First-principles data

| Compound | Space group | System | Theory | Remark | Result |
|---|---|---|---|---|---|
| a-SiO₂ with a surface OH coverage of 4.1 per nm² | - | reaction O-H* + GaMe3 → O-GaMe2* + CH4 (GaMe3 = trimethylgallium), 1.45 nm² supercell | r²SCAN+rVV10 | one patch of a glass that a learned potential made; the slab has a lower form | transition-state Bader charge of the reacting H atom 0.48 e; transition-state Bader charge of the reacting Ga atom 1.42 e; transition-state Bader charge of the reacting C atom -0.49 e |
| a-In–Ga–Zn–O with cation ratio In:Ga:Zn = 1:3:2 | - | Ga atom (bonded to 4 O; 2.64 Å from the defect) at interstitial H (charge -1; as a hydroxyl; nearest metals Ga at 2.5 Å, Zn at 2.5 Å, Ga at 2.6 Å, In at 3.0 Å and Zn at 3.4 Å) | LAK on r²SCAN geometries | such values missed their lab check; a learned potential made the glass; metals trap two of the electrons, and in HSE06 such forms are almost never as stable as charge +1; the sign means little, as η is near 1 | ⁷¹Ga C_Q -10.0 MHz |
| gas-phase reaction ZrCl(OH)3 → ZrCl(OH)2 + OH | - | - | a collision-limit estimate on ωB97M(2)//PBE0-D3(BJ) | not checked against measurements | maximum possible log10 k∞ at 200 °C, k∞ in s⁻¹ -40.2; maximum possible log10 k∞ at 300 °C, k∞ in s⁻¹ -30.3; maximum possible log10 k∞ at 400 °C, k∞ in s⁻¹ -23.3 |
| 180° (010) wall between ferroelectric domains of Pca21 orthorhombic HfO₂ | - | with the tetragonal pattern reversed and the polar layers in register, which is locally Pbca | r²SCAN+rVV10 | not checked against measurements | theoretical electronic band gap (of a single domain, on the supercell's k-mesh) 4.98 eV; theoretical electronic band gap (with the walls, on the supercell's k-mesh) 4.89 eV; VBM position relative to the single-domain VBM -0.01 eV; ΔE_CBM (vs. single domain) -0.10 eV |
| gaseous RhMeCl2⁺ | - | doublet, cation of: dichloro(methyl)rhodium | r²SCAN-D4//ωB97X-D3(BJ) | a ground state's spin is unsure | relative electronic energy of the quartet state (doublet = 0) -0.15 eV |
| gas-phase reaction SeMe(iBu) → SeMe + iBu | - | - | a collision-limit estimate on r²SCAN-D4//PBE0-D3(BJ) | not checked against measurements | maximum possible log10 k∞ at 200 °C, k∞ in s⁻¹ -7.2; maximum possible log10 k∞ at 300 °C, k∞ in s⁻¹ -2.6; maximum possible log10 k∞ at 400 °C, k∞ in s⁻¹ 0.6 |
| CoH(PF₃)₂(ads) → CoH(PF₃)(ads) + PF₃(ads) on mixed-terminated (Co/Si) CoSi(100) | - | - | optB88-vdW//rev-vdW-DF2 | this method puts whole depositions too far uphill | energy of reaction with all species adsorbed separately -0.28 eV |
| 180° (010) wall between ferroelectric domains of Pca21 orthorhombic Hf₀.₅Zr₀.₅O₂ | - | with the tetragonal pattern kept and the polar layers shifted by half a cell, cations ordered in planes that alternate along c, at -1% biaxial strain across the polar axis | DFT-PBEsol | not checked against measurements | domain wall energy 336 mJ/m²; rigid-wall hopping barrier for one step, O staying in its cation tetrahedron 85.7 mJ/m²; ΔP across the wall (O staying in its cation tetrahedron) 115.0 μC cm⁻² |
| the gas-phase reaction GeMe3Et → GeMe2Et + Me | - | - | a collision-limit estimate on CCSD(T)//PBE0-D3(BJ) | not checked against measurements | maximum possible log10 k∞ at 200 °C, k∞ in s⁻¹ -18.6; maximum possible log10 k∞ at 300 °C, k∞ in s⁻¹ -12.1; maximum possible log10 k∞ at 400 °C, k∞ in s⁻¹ -7.6 |
| zinc oxide | - | F_O–Na_Zn, charge-state-specific ground-state geometry | hybrid DFT (HSE06) | not checked against measurements | hydrostatic strain-induced shift in formation energy for charge state q = 0 at ΔV/V = -1.5% 108 meV; hydrostatic strain-induced shift in formation energy for charge state q = 0 at ΔV/V = +1.5% -110 meV; strain-induced shift in formation energy under -2% in-plane biaxial strain on (001), charge state q = 0 164 meV; strain-induced shift in formation energy under +2% in-plane biaxial strain on (001), charge state q = 0 -205 meV; ΔE_form (-1% strain, uniaxial stress ∥ [100], q = 0, most stable orientation) 21 meV; ΔE_form (+1% strain, uniaxial stress ∥ [100], q = 0, most stable orientation) -29 meV |
| IGZO | P2/m | point defect Re_Ga, cation-ordered structure, total magnetic moment 2 μB for q = +2 and 3 μB for q = +1 | HISS + one-dimensional multiphonon theory with HSE06 coupling | from an extrapolated curve; other routes probably dominate; such values missed their lab check badly, and real capture can be far faster | electron capture cross section by direct multiphonon emission at 300 K for the defect in charge state +2 3.4e-14 cm² |
| peroxide defect formed by hole self-trapping (charge state +2) in amorphous In-Ga-Zn-O (In:Ga:Zn = 1:3:6) | - | Fermi level at the conduction band minimum, against the perfect film | HISS | a learned potential made the glass; not checked against measurements, and a related check on crystals missed | standard deviation over sites at the top of the valence band of the formation energy (charge +2) 0.59 eV |
| a-In–Ga–Zn–O with cation ratio In:Ga:Zn = 10:1:1 | - | In atom (bonded to 6 O; 3.89 Å from the defect) at an O vacancy holding two H (charge +2; as one H on metal and a hydroxyl; the missing O was bonded to 3 In and 1 Zn; nearest metals In at 1.9 Å, In at 2.3 Å, Zn at 2.6 Å, In at 2.8 Å and In at 3.4 Å) | DFT (r2SCAN) | such values missed their lab check, which had only other elements; a learned potential made the glass | C_Q (e²qQ/h) of ¹¹⁵In -197 MHz; asymmetry η_Q of the quadrupole coupling tensor 0.10 |
| bare Pt(111) | - | reaction Mo(cht)(CO)3 → C10H7MoO3* + H* (by C-H scission; Mo(cht)(CO)3 = tricarbonyl(cycloheptatriene)molybdenum), 1.07 nm² cell | optB88-vdW//r²SCAN+rVV10 | r2SCAN+rVV10 missed its lab check on barriers; a lower, reacted state exists; crowded by its periodic images; its electronic state is in doubt; the adsorbed molecule has a nearly broken bond | activation barrier from the adsorbed state 1.24 eV |
| 3C-silicon carbide | F-43m | point defect O_C, q = +1, 1 unpaired spin, defect density 1e20 cm⁻³, without phonon-carrier scattering | HSE06 (partly with r²SCAN force constants) + T-matrix and Boltzmann transport | the same calculation in r2SCAN missed its lab check on dopants that give free carriers; the defect's scattering is probably a little low; leaves out scattering by the defect's spin or reorientation | defect contribution to the mean phonon scattering rate at 2 THz 0.55 ns⁻¹; defect contribution to the mean phonon scattering rate at 3 THz 4.7 ns⁻¹; defect contribution to the mean phonon scattering rate at 4 THz 52 ns⁻¹; defect contribution to the mean phonon scattering rate at 6 THz 90 ns⁻¹; defect contribution to the mean phonon scattering rate at 8 THz 32 ns⁻¹; defect contribution to the mean phonon scattering rate at 12 THz 44 ns⁻¹ |
| clean (110)-oriented tungsten surface | - | one impact of a neutral 25 eV Cl atom, incident along the normal, on a line that passes 0.87 Å from W at the top and 0.84 Å from W 2.1 Å below the top, slab at 0 K | r²SCAN molecular dynamics | one trajectory, not a mean | depth of the lowest point of the Cl trajectory below the topmost target atom (negative above it) -1.00 angstrom; nearest approach of the impinging particle to any tungsten atom 1.53 angstrom; maximum W recoil energy in the slab 7.53 eV |
| Al_i in amorphous Si₄O₅N₂ | - | in charge state 0, mean value across supercells | DFT (r2SCAN) | not checked against measurements; a learned potential made the glass; charge or spin leaves the guest in some cells; a lower path may be missing | ΔE‡ for 10 Å migration from the lowest-energy site 3.68 eV |
| gas-phase DI process e⁻ + Ge(SH)₃ → 2e⁻ + Ge(SH)₂⁺ + SH | - | - | CCSD(T)//ωB97X-D3(BJ) | not checked against measurements | thermochemical threshold at 0 K 10.29 eV |
| gadolinium-doped Hf₀.₅Zr₀.₅O₂ in the polar Pca2_1 phase, Gd on 6.25% of cation sites with compensating V_O on 1.56% of O sites | - | (001) layer biaxially strained by +2%, one Hf₁₅Zr₁₅Gd₂O₆₃ quasirandom cell, no configurational averaging | r²SCAN+rVV10 | - | average effective coordination number of Gd 6.4; mean bond length of gadolinium atoms 2.311 angstrom; average effective coordination number of Hf 6.6; mean bond length of hafnium atoms 2.142 angstrom; average effective coordination number of Zr 6.4; mean bond length of zirconium atoms 2.151 angstrom |
| O interstitial near the o-HfO₂(100)/a-SiO₂ interface | - | 6.2 Å into the amorphous SiO2 from interface 2, bonded to 2 Si at charge 0, bonded to 2 Si at charge -2, Fermi level at the VBM of orthorhombic HfO2, against O2 molecules | hybrid DFT (HSE06) | one site in one model; the defect moves or rebonds away from this site; its depth differs with its charge; not checked against measurements | E^f (q = -1) 5.08 eV |
| gas-phase dissociation ZrEtCl3 → ZrEtCl2 + Cl | - | - | B2GP-PLYP-D3(BJ)//ωB97X-D3(BJ) | not checked against measurements | bond dissociation energy at 0 K 5.15 eV |
| the aqueous cleavage of the Si-O bond of Si(OH)2F-OSi(OH)3 (a cluster model of SiO2) by HCl | - | 3 further explicit waters, etchant at 1 mol/L, its parts already together, an alternative to the lowest path found, associative path | LC-ωPBE-D3(BJ)/SMD//B3LYP-D4 | this method missed its lab check | largest free energy barrier at 25 °C measured from the reactants or any preceding minimum 89.4 kJ/mol |
| bare (111)-oriented silver surface | - | ordered monolayer of the phosphonic acid C12H27O3P (R-PO(OH)2 → RPO3H* + ½ H2, R = dodecyl) | BEEF-vdW on rev-vdW-DF2 geometries | this kind of calculation missed its lab check | most favourable monolayer density in terms of energy per molecule (of 3.47, 3.97 and 4.63) 3.47 molecules/nm² |
| aqueous cleavage of the Si-O bond of Si(CH=CH2)(OH)2-OSiH3 (a cluster model of a low-k film or a silane's monolayer) by F⁻ | - | 3 additional explicit H₂O, etchant at 1 mol L⁻¹, associative reaction path | r²SCAN-D4/SMD//B3LYP-D4 | this method missed its lab check; the change with temperature is unreliable | log10(k_Eyring/s⁻¹) per bond at 80 °C with 1 mol/L etchant 3.6 |